First-principles data

Crystal & Symmetry & System & Method & Remark & ¹¹⁵In nuclear quadrupole coupling constant [MHz] & EFG asymmetry parameter η & Integrated spin magnetization in the atom's Voronoi volume [electrons] & PAW-sphere s spin population of the atom [electrons] & N$_p$↑ − N$_p$↓ in the atom's PAW sphere [electrons] & Atomic d spin population ρ$_d$ (PAW sphere) [electrons] \\
\hline
bixbyite In2O3 & Ia-3 & Be on In's site, charge +1, spin 1, on the In site with 6 O at a mean 2.19 Å, about C1 symmetry, nucleus: In with 6 O at 2.12 to 2.27 Å, 2.23 Å from the atom with the most spin & HSE & a lower, rearranged state exists & 130 & 0.61 & -0.006 & -0.003 & -0.006 & -0.001 \\